We ran HSE06 on r2SCAN geometries on an O atom (neighbours Ga at 1.81 Å (which has 3 O), Zn at 2.06 Å (4 O), In at 2.19 Å (5 O); 2.81 Å from the defect) at an O vacancy (charge +1; the missing O was bonded to 1 In, 1 Ga and 2 Zn; nearest metals Ga at 1.8 Å, Zn at 2.1 Å, Zn at 2.1 Å, In at 2.7 Å and In at 3.2 Å) in amorphous InGaZnO4 (remark: a learned potential made the glass; this form is never the stable one in HSE06) and found that its net s spin on the atom (in its PAW sphere) is 0.007 electrons and its net p spin on the atom (in its PAW sphere) is 0.078 electrons.